Calculations on orthorhombic Ca2YMg4Ge4 (Immm) with r2SCAN yield a formation enthalpy of -0.59 eV per atom.
Calculations on orthorhombic AlSbO4 (P21212) with r2SCAN+rVV10 yield a formation enthalpy of -2.35 eV per atom.